Compound & Space group & Case & Theory & Remark & Lowest resonant phonon-scattering frequency (sharp or broad, from the scattering phase shifts) [THz] \\
\hline
rutile SnO2 & P4_2/mnm & substitutional P impurity at the Sn site (P_Sn), charge state +1 & PBEsol (partly with r2SCAN force constants) + T-matrix & not checked against measurements; the defect's scattering is probably a little low; a charged defect's resonance can depend on the cell's size & 4.4 \\
4H-SiC & - & substitutional Sb impurity at the C site (Sb_C), polytype 4H, hexagonal C lattice position, uncharged, paramagnetic with 1 unpaired e⁻ & PBEsol (partly with r2SCAN force constants) + T-matrix & not checked against measurements; leaves out scattering by the defect's spin or reorientation; from a small supercell, whose images affect the defect strongly; sensitive to a small gap between the defect's levels & 2.2 \\
alpha-Ga2O3 & R-3c & Fe interstitial (Fe_i), +2 charge state with 4 unpaired e⁻ & PBEsol (partly with r2SCAN force constants) + T-matrix & not checked against measurements; the defect's scattering is probably a little low; a charged defect's resonance can depend on the cell's size; leaves out scattering by the defect's spin or reorientation & 2.2 \\
wurtzite BeO & P6_3mc & F interstitial (F_i), charge state -1 & PBEsol (partly with r2SCAN force constants) + T-matrix & not checked against measurements; the defect's scattering is probably a little low; a charged defect's resonance can depend on the cell's size & 6.8 \\
rhombohedral zinc indium gallium oxide ZnInGaO4 & R3m & substitutional Zr impurity at the Zn site (Zr_Zn), ordered approximant, net defect charge +2 e & r2SCAN + T-matrix & not checked against measurements; the defect's scattering is probably a little low; a charged defect's resonance can depend on the cell's size; the real, disordered material conducts heat much less well & 5.3 \\
cubic BAs & F-43m & Fe interstitial (Fe_i), neutral defect with 2 unpaired electrons & HSE06 (partly with r2SCAN force constants) + T-matrix & not checked against measurements; leaves out scattering by the defect's spin or reorientation; from a small supercell, whose images affect the defect strongly & 6.6 \\
cubic BP & - & substitutional F impurity at the P site (F_P), neutral charge state, relaxed off-site F configuration & r2SCAN + T-matrix & not checked against measurements & 4.4 \\
wurtzite AlN & P63mc & Cd on Al's site, charge -1 & PBEsol (partly with r2SCAN force constants) + T-matrix & not checked against measurements; the defect's scattering is probably a little low; a charged defect's resonance can depend on the cell's size; from a small supercell, whose images affect the defect strongly & 3.3 \\
zinc-blende GaP & F-43m & substitutional Cr impurity at the Ga site (Cr_Ga), -1 charge state with 4 unpaired e⁻ & PBEsol (partly with r2SCAN force constants) + T-matrix & not checked against measurements; the defect's scattering is probably a little low; a charged defect's resonance can depend on the cell's size; leaves out scattering by the defect's spin or reorientation; rough, as its electronic state depends on the k-points; sensitive to a small gap between the defect's levels & 0.97 \\
wurtzite GaN & P63mc & interstitial Fe, charge +2, 4 unpaired electrons & r2SCAN + T-matrix & not checked against measurements; the defect's scattering is probably a little low; a charged defect's resonance can depend on the cell's size; leaves out scattering by the defect's spin or reorientation & 2.9 \\
cubic BN & F-43m & substitutional P impurity at the B site (P_B), neutral charge state & r2SCAN + T-matrix & not checked against measurements & 9.7 \\
cubic AlAs & - & substitutional W impurity at the Al site (W_Al), +1 charge state with 2 unpaired e⁻ & PBEsol (partly with r2SCAN force constants) + T-matrix & not checked against measurements; the defect's scattering is probably a little low; a charged defect's resonance can depend on the cell's size; leaves out scattering by the defect's spin or reorientation & 1.9 \\
wurtzite InN & P6_3mc & substitutional B impurity at the In site (B_In), charge state +1, 1 unpaired electron, off-center B & HSE06 (partly with r2SCAN force constants) + T-matrix & not checked against measurements; the defect's scattering is probably a little low; a charged defect's resonance can depend on the cell's size; leaves out scattering by the defect's spin or reorientation; from a small supercell, whose images affect the defect strongly & 4.5 \\
m-HfO2 & - & P interstitial (P_i), charge state +3 & r2SCAN + T-matrix & not checked against measurements; the defect's scattering is probably a little low; a charged defect's resonance can depend on the cell's size; the host's anharmonic force constants fit less well than usual & 4.5 \\
α-Al2O3 & - & Ni interstitial (Ni_i), neutral charge state & HSE06 (partly with r2SCAN force constants) + T-matrix & not checked against measurements & 2.2 \\
zinc-blende AlP & - & substitutional C impurity at the Al site (C_Al), charge state +1 & HSE06 (partly with r2SCAN force constants) + T-matrix & not checked against measurements; the defect's scattering is probably a little low; a charged defect's resonance can depend on the cell's size & 6.6 \\
wurtzite ZnO & - & substitutional Mn impurity at the Zn site (Mn_Zn), +1 charge state with 4 unpaired e⁻ & HSE06 (partly with r2SCAN force constants) + T-matrix & not checked against measurements; the defect's scattering is probably a little low; a charged defect's resonance can depend on the cell's size; leaves out scattering by the defect's spin or reorientation; from a small supercell, whose images affect the defect strongly & 2.5 \\